A Zn atom (neighbours O at 1.88, 1.97, 2.05, 2.08 and 2.50 Å; nearest metal In at 2.91 Å) in a-In–Ga–Zn–O with cation ratio In:Ga:Zn = 2:3:1 (quenched structure 4, no defects) was studied in r2SCAN (remark: not checked against measurements; a learned potential made the glass), where its initial-state Zn 1s binding-energy shift (relative to its element's mean in the defect-free film) equals 0.18 eV.
Ta migration by the vacancy mechanism in NbB2 (P6/mmm) (on Nb's site, paired with a vacancy of Nb) was studied in RPBE on r2SCAN geometries (remark: the same calculation in r2SCAN missed its lab check), where its activation energy of diffusion at a fixed vacancy concentration equals 6.04 eV.
Within TASK on r2SCAN geometries, a 3C-SiC crystal (F-43m) with 1.5×10²¹ sulfur atoms per cubic centimeter incorporated on 3.12% of its carbon sites (neutral dopants on a regular lattice, r2SCAN cell of the dopant-free crystal, SOC off) (remark: not checked against measurements) is found to have a shift on doping of the lowest level into which the conduction band edge splits of -0.635 eV, a spectral weight of the lowest level into which the conduction band edge splits of 33 %, a shift on doping of the second-lowest level into which the conduction band edge splits of -0.049 eV and a spectral weight of the second-lowest level into which the conduction band edge splits of 66 %.
The band of the bend of SiH bonded to three Si (2 modes per cell) at the reacting site after the step AsH3(g) → AsH2* + H* (at an adatom and the nearest rest atom (bare Si and bare Si)) on clean Si(111)-2×2 with adatoms (1.5 nm² cell) was studied in rev-vdW-DF2 (remark: the product may have lower forms), where its harmonic wavenumber (intensity-weighted mean) equals 603 cm-1.
A C atom (in C6H18N3Ti; bonded to 3 H and N; 5.1 Å above the adsorbate-free surface's top heavy atom; one of 5 alike) of reacted TiCp(NMe2)3 (split into C6H18N3Ti (on Si and Ti) and C5H5 (on Ti)) on bare, unpassivated (001) surface of the C54 polymorph of TiSi2 (adsorbate coverage of 0.64 per nm²) was studied in RPBE ΔSCF on r2SCAN+rVV10 geometries (remark: not checked against measurements; the thin slab distorts; the surface is metastable, as it has a lower form; other products may be lower; the hole is probably overscreened in this small cell; a charge-transfer final state, so the main line may lie higher), where its core-level C 1s binding-energy shift (relative to C bonded to 3 H and N in gaseous TiCp(NMe2)3, after adding the adsorbate-free surface's work function) equals -0.98 eV.
C-doped InN (P63mc, 6.25% of In sites substituted, 2.0×10²¹ cm⁻³) (periodic neutral doping, host r2SCAN lattice, single mirror plane at the site, without spin-orbit coupling) was studied in r2SCAN (remark: not checked against measurements; the host is distorted throughout the cell), where its Fermi level above the conduction band edge (undoped host with as many electrons in jellium) equals 2.067 eV.
The reaction O-H* + Ge(NMe2)4 → O-Ge(NMe2)3* + HNMe2 (first ligand exchange) on hydroxylated α-Al2O3(0001) slab carrying 15.3 bridging OH groups per square nanometre (cell area 1.37 nm²) was studied in r2SCAN+rVV10 (remark: this method missed its lab check on barriers), where its activation barrier (from the adsorbed state) equals 1.83 eV, its transition-state energy (relative to the separated reactants) equals 0.76 eV, its reverse barrier (from the adsorbed products) equals 1.95 eV and its overall barrier (largest rise from any state to a later one, desorption included) equals 1.83 eV.
Within BEEF-vdW on rev-vdW-DF2 geometries, an ordered monolayer of the carboxylic acid C12H25NO2 (R-COOH → RCOO* + ½ H2, R = 11-aminoundecyl) on bare Au(111) (3.92 molecules per nm², 2 per cell) (remark: not checked against measurements; without the herringbone reconstruction) is found to have a reaction energy per molecule (from the uncoated surface and the gas, negative if favourable) of -0.05 eV and a work function of the uncoated surface of 5.39 eV.
He interstitial at the (111) intrinsic stacking fault in silver (Fm-3m) was studied in RPBE on rescaled r2SCAN geometries (VASP) (remark: not checked against measurements), where its segregation energy (on the lowest site in the fault, negative if bound) equals -0.035 eV.
Within binary-encounter-Bethe (BEB) theory on G0W0 levels//ωB97X-D3(BJ), gaseous SnH3F (name: fluorotrihydridotin) (remark: not checked against measurements) is found to have an electron energy at the peak of the ionization cross section of 78 eV.
Within HSE06, Ni at the Ga position in ordered Ga0.875Al0.125As (F-43m) (ordered compound, not a random alloy, Wyckoff site 4a, 4 × As at d_avg = 2.46 Å, Δμ_i = 0 for every element i (relative to the pure element)) (remark: a hybrid suits this metal reservoir poorly; not checked against measurements) is found to have a formation energy with Fermi level in mid gap of 1.16 eV, a most stable charge with Fermi level in mid gap of -1 e, a formation energy with Fermi level at valence band top (charge 0) of 1.63 eV, a formation energy with Fermi level at valence band top (charge -1) of 1.90 eV and a formation energy with Fermi level at valence band top (charge -2) of 3.19 eV.
the surface reaction H2O2(ads) → 2 OH(ads) on Mo(110) with 2.3 preadsorbed Cp ligands per nm² (supercell area of 1.75 nm²) was studied in optB88-vdW//rev-vdW-DF2 (remark: the same calculation in rev-vdW-DF2 missed its lab check on clean surfaces' barriers; no saddle, as the path falls straight to the products; a reactant or product has no intact minimum), where its energy of the proposed path's top above the separately adsorbed products equals 5.20 eV and its energy of the proposed path's top relative to the gas-phase reactant equals -0.91 eV.
Substitutional Be in carbon (Fd-3m) (charge 0, spin 1, about Cs symmetry, nucleus: C with 4 C at 1.54 Å, 4.45 Å from the atom with the most spin, mean of 2 alike) was studied in PBEsol on HSE06 geometries, where its isotropic ¹³C hyperfine coupling a equals 3.35 MHz, its axial ¹³C hyperfine coupling b (A∥ = a + 2b) equals 1.31 MHz and its net spin on the atom (in its Voronoi cell) equals 0.019 electrons.
Within optB86b-vdW on r2SCAN geometries, Hf diffusing by the vacancy mechanism in niobium carbide (Fm-3m) (occupying the Nb lattice site, associated with a missing Nb atom) (remark: not checked against measurements) is found to have a solute-vacancy binding energy (positive if they attract) of -0.04 eV.
Within ωB97M-V/C-PCM//B3LYP-D4, Hf–O bond cleavage in Hf(OH)3-OHf(OH)3 (a cluster model of HfO2) by aqueous NH2OH attacking through its O atom (3 additional explicit waters, etchant concentration 1 mol/L, via initial coordination of the entering group to the metal) (remark: this method missed its lab check; the metal has fewer neighbors than in many solids, so may react far more easily than its film; the metal may hold too few waters; ωB97M-V's barriers on metals are below measured ones; forms with a further bridge, which can be much lower, were left out) is found to have a Gibbs energy barrier at 25 °C (largest rise from the reactants or any minimum reached first) of 64.7 kJ/mol and a log10 of the Eyring rate per bond in s⁻¹ (25 °C, 1 mol/L of etchant) of 1.5.
Ti on Hf's site in HfO2 (Pca21) (charge +1, spin 1/2, about C1 symmetry, nucleus: O with 3 Hf at 2.05 to 2.16 Å, 2.73 Å from the atom with the most spin) was studied in DD-PBE0 on HSE06 geometries (remark: a lower, rearranged state exists; the electron may be partly the host's own), where its isotropic ¹⁷O hyperfine coupling a equals -5.25 MHz, its axial ¹⁷O hyperfine coupling b (A∥ = a + 2b) equals -6.39 MHz, its quadrupole coupling eQVzz/h of ¹⁷O equals 0.98 MHz and its net spin on the atom (in its Voronoi cell) equals 0.036 electrons.